First-principles data

At the r2SCAN level, KNa2TlBrCl3 (Pm) shows a softest optical mode frequency at q = 0 (negative if unstable) of 46.83 cm^-1.
At the PBEsol level, hexagonal LiO (P-6m2) shows a softest optical mode frequency at q = 0 (negative if unstable) of 224.2 cm^-1.
At the PET-MAD-S 1.6 (machine-learned potential) level, cubic LuCu4In (F-43m) ((001) biaxial strain, ε = +3.6%) shows a softest optical mode frequency at q = 0 (negative if unstable) of 103.3 cm^-1.
At the MACE-MPA-0 (machine-learned potential) level, rhombohedral ordered Ba0.5Sr0.5Te (R-3m) ([11-20] axis strained by +3%, remaining dimensions unchanged) shows a softest optical mode frequency at q = 0 (negative if unstable) of 70.03 cm^-1.
At the r2SCAN level, orthorhombic CuSi2P3 (Imm2) (under an applied pressure of 3 GPa) shows a softest optical mode frequency at q = 0 (negative if unstable) of 94.12 cm^-1, a directionally averaged lattice thermal conductivity κ_L at 300 K of 33.16 W/mK and a mean phonon thermal conductivity κ_ph at 300 K, excluding phonon-isotope scattering of 33.74 W/mK.
According to r2SCAN, tetragonal TiGeO4 (I-4m2) ((110) biaxial strain, ε = -2.4%) has a softest optical mode frequency at q = 0 (negative if unstable) of 187.0 cm^-1, a relative permittivity ε_r (electronic contribution, averaged over directions) of 4.837 and a directionally averaged long-wavelength refractive index of 2.199.
At the HSE06 level, hexagonal AgPdH3 (P6_3/mmc) (with the lattice vectors of KPdH3) shows a softest optical mode frequency at q = 0 (negative if unstable) of -414.4 cm^-1.
According to r2SCAN, ZnAg3Zr4Bi4 (I4mm) has a softest optical mode frequency at q = 0 (negative if unstable) of 56.35 cm^-1.
At the PBEsol level, tetragonal AgLiIn2Se4 (I-4) shows a softest optical mode frequency at q = 0 (negative if unstable) of 38.45 cm^-1.
At the PBEsol level, tetragonal MgCu2SnTe4 (I-42m) shows a softest optical mode frequency at q = 0 (negative if unstable) of 42.70 cm^-1.
At the r2SCAN level, trigonal In2GaAlAs4 (P3m1) shows a softest optical mode frequency at q = 0 (negative if unstable) of 39.09 cm^-1.
At the Tersoff (force field) level, GeSi4 (I-4m2) (at 0.5 GPa) shows a softest optical mode frequency at q = 0 (negative if unstable) of 101.9 cm^-1.